DFT results

* Th2Ge [I4/mcm], (332) surface: r2SCAN+rVV10 WF 3.49 eV
* In3Pd(041) surface [Cmcm]: r²SCAN WF 4.29 eV
* WNi [P21/m], (011) surface, no spin: r²SCAN WF 5.03 eV
* VHfGe(001) surface [I4/mmm]: r²SCAN WF 3.14 eV
* Sc2SiTe(10-14) surface [R-3m]: r2SCAN+rVV10 WF 4.31 eV
* GaAg2Ca(110) surface [Pnma]: r²SCAN WF 3.63 eV
* Bi2Sr(001) surface [P2_1/m]: r2SCAN+rVV10 WF 3.32 eV
* Zr6C3O2(10-1) surface [C2/m]: r²SCAN WF 2.88 eV